First-principles data

Tc (technetium) in No. 225, (001)-oriented surface, 9.7 Å film | DFT (PBE) | specific surface energy 2.95 J/m^2
rock-salt LiCl in Fm-3m, (110) surface, 8.9 Å film | DFT (PBE) (remark: doubtful: it includes the strain energy of another functional's geometry) | specific surface energy 0.31 J/m^2
CoNiB2(100) surface in No. 31, 7.4 Å film | DFT (PBEsol) | specific surface energy 3.15 J/m^2
Ba2Ni5Ge4 in C2/m, (100) surface, 5.4 Å film | DFT (PBEsol) | specific surface energy 1.11 J/m^2
TaWO4 in Cmmm, (010) surface, 14.2 Å film | DFT (LDA) (remark: doubtful: it includes the strain energy of another functional's geometry) | specific surface energy 1.69 J/m^2
InGaNSb(11-20) surface in No. 156, 5.8 Å film | PET-OMat-S (machine-learned potential) | specific surface energy 0.29 J/m^2
La2Al2I in P63/mmc, (11-20) surface, 8.7 Å film | PET-OMAD-S (machine-learned potential) | specific surface energy 0.76 J/m^2
FeCoNi2 in P4mm, (110) surface, 5.2 Å film | DFT (PBEsol) | specific surface energy 2.75 J/m^2